We ran r2SCAN on HSE06 geometries on C on Si's site in beta-Si3N4 [P63/m] (charge -1, spin 1/2, about C1 symmetry, nucleus: N with 1 C at 1.44 Å and 2 Si at 1.75 to 1.76 Å, 1.44 Å from the atom with the most spin) (remark: this charge is never the stable one) and found that its CQ(¹⁴N) is -3.54 MHz and its net spin within the atom's Voronoi cell is 0.046 electrons.

We ran HSE06 on r2SCAN geometries on an O atom (bonded to 1 In and 3 Zn; 3.20 Å from the defect) at interstitial H (charge -1; as H on metal; nearest metals Zn at 1.6 Å, Zn at 1.7 Å, Zn at 2.4 Å, Zn at 2.6 Å and Zn at 3.1 Å) in amorphous In-Zn-O with In:Zn = 1:5 (remark: such values missed their lab check; a learned potential made the glass; usually not the lowest form at this charge) and found that its nuclear quadrupole coupling constant C_Q of ¹⁷O is -2.47 MHz.

We ran PBEsol on r2SCAN geometries on Zn diffusion via vacancies in HfN (hafnium nitride) [Fm-3m] (on N's site, paired with a vacancy of N) (remark: the same calculation in r2SCAN missed its lab check) and found that its extrinsic diffusion activation energy (fixed vacancy concentration) is 3.27 eV.

When the reaction 1/2 F2(g) → F(surface) on F-adsorbed Ir(111) (θ = 23.6 F/nm², initially adsorbate-free surface) (0.76 nm² cell) is calculated with r2SCAN+rVV10 (remark: this method missed its lab check; a rebuilt layer, which a real surface needn't reach), the mean energy change of the reaction on going from zero to this coverage is -2.31 eV and the incremental reaction energy, averaged from 15.7 per nm² up to this coverage is -1.68 eV.

When an O atom (bonded to 3 In and 1 Ga; 3.88 Å from the defect) at an O vacancy holding two H (charge 0; as two H on metals; the missing O was bonded to 4 In; nearest metals In at 2.1 Å, In at 2.2 Å, In at 2.6 Å, In at 2.6 Å and In at 3.5 Å) in amorphous In-Ga-O with In:Ga = 2:1 is calculated with r2SCAN (remark: such values missed their lab check; a learned potential made the glass), the nuclear quadrupole coupling constant C_Q of ¹⁷O is -1.63 MHz and the asymmetry parameter of the nuclear quadrupole interaction is 0.10.

We ran r2SCAN+rVV10 on the etch step (*O)2SiF2 + HF(g) → (*O)SiF3 + *OH (HF breaking the Si-O back bond, with a neighbouring group of the surface as the proton's relay; once the site has reacted with 1 HF) on amorphous SiO₂ terminated with free OH groups at 1.4 per nm² (at the Si that starts bonded to F at 1.58, F at 1.58, O at 1.59 and O at 1.60 Å, whose 1.60 Å bond breaks, 1.45 nm² cell) (remark: one patch of a glass that a learned potential made; one site of one small amorphous model; other bonds change too; the surface is metastable, as it has a lower form) and found that its ZPE correction to the activation energy from the adsorbed state is -0.09 eV and its zero-point vibrational energy (ZPVE) contribution to the transition state energy relative to isolated reactants is -0.01 eV.

We ran r2SCAN on an ordered alloy with Pb on 1 of 16 Si sites in Si [Fd-3m] (neutral Si15Pb cell of symmetry F-43m) and found that its average lattice constant a (per host unit cell) is 5.526 angstrom and its volume change per Pb atom relative to the pure host is 15.6 Å^3.

When Al(CH₄N₂O)(H₂O)₅³⁺ (aq) (octahedral, singlet, ligand bound by 1 carbonyl O; ligand, in any protonation state: urea) is calculated with ωB97M-V/SMD//B3LYP-D4 with no outer waters, the highest occupied MO energy is -10.696 eV, the ε_LUMO (orbital may be diffuse) is 0.225 eV, the continuum solvation energy is -1811.5 kJ mol⁻¹ and the μ about the COM is 6.87 D.

We ran PBE0-D3(BJ) on r2SCAN+rVV10 geometries on the reaction Si-O + HCl → Si-Cl + H-O of one molecule with one Si-O bond in vitreous Si₂N₂O (at one 1.63 Å bond picked for a low transition state and for a low product, with the attacked Si bonded to 3 O and 1 N, and the leaving O to 2 Si at an angle of 120° to the bond) (remark: barely checked against measurements; a learned potential made the glass; probably about 0.2 eV too low, to judge by coupled cluster on molecules; the attacked bond doesn't fully break) and found that its transition-state energy relative to the gas-phase molecule and pristine glass is 0.33 eV and its activation energy relative to the molecule's lowest-energy state next to the bond is 0.40 eV.

We ran PBEsol at r2SCAN's lattice on interstitial O (Oᵢ) in monoclinic Ga₂O₃ (charge 0, at a 3-fold site of O, C1 symmetry, local vibrational mode: the only one, mainly a stretch of O-O) (remark: its lab check passed, but had no case like this) and found that its harmonic vibrational frequency is 994 cm^-1.

When La/N co-doped CaTiO₃ perovskite (1 La replacing Ca and 1 N replacing O per 8 f.u.) (lowest arrangement found, stress-free, space group P1, pseudocubic axes a ≤ b ≤ c) is calculated with r2SCAN+rVV10 (remark: not checked against measurements; functionals disagree on how polar it is; the cell is polar, so this may be a frozen ferroelectric's response; includes local shifts around the defects), the point-charge polarization with formal ionic charges is 4.8 μC cm⁻².

When Ca on Al's site paired with one Al vacancy in Al2Ca [Fd-3m] is calculated with RPBE (remark: the same calculation in r2SCAN missed its lab check on diffusion in compounds), the effective energy of formation of the defect at 300 °C, stoichiometric crystal is 2.60 eV.

We ran harmonic transition-state theory on rev-vdW-DF2 on the reaction WF2* + H* → WF* + HF* on Si-terminated tetragonal WSi2(112) (remark: this method missed its lab check on barriers; the saddle is only one stage's, and another may be higher; DFT didn't follow the whole path) and found that its log10 of the forward rate constant in s⁻¹ at 200 °C, per site at unit coverages is 0.4, its log10 of the forward rate constant in s⁻¹ at 300 °C, per site at unit coverages is 2.6, its log10 of the forward rate constant in s⁻¹ at 400 °C, per site at unit coverages is 4.1 and its log10 kb (s⁻¹ per site, unit coverages) at 300 °C is 8.5.

When V_O near the a-Al₂O₃/a-InGaZn₄O₇ interface (1.4 Å into the amorphous InGaZn4O7 from interface 2, at a site bonded to 2 In + 2 Zn, Fermi level at the VBM of amorphous InGaZn4O7, against O2 molecules) is calculated with HSE06 (remark: one site in one model; not checked against measurements), the E_form(q = +1) is 1.89 eV and the E_form(q = 0) is 3.88 eV.

We ran PBEsol on a Ge-on-Zr substitution (Ge_Zr) in rocksalt ZrN (remark: not checked against measurements) and found that its principal value of the isotropic elastic dipole tensor, P (positive = expansive) is 2.0 eV.

When a B-on-C substitution complexed with a N-on-C substitution (B_C–N_C) in beta-SiC (in its lowest form at each charge) is calculated with r2SCAN (remark: not checked against measurements), the lowest eigenvalue of the elastic dipole tensor in charge state 0 (positive for lattice expansion) is 3.0 eV, the second-largest principal component of the elastic dipole tensor for charge state 0 (positive if the defect expands the lattice) is 3.2 eV and the maximum eigenvalue of the elastic dipole tensor Pij for q = 0 (positive = expansive) is 3.7 eV.